DFT results

NV⁻ center with Ge at the cap site in 3C-SiC containing 1.8% ¹³C and 1.6% ²⁹Si under (+1, +1, 0)% strain by VASP (PBE) and PyCCE -> nuclear memory count per defect centre 0.346, T2* 2.91 µs, spin coherence time T2 1.85 ms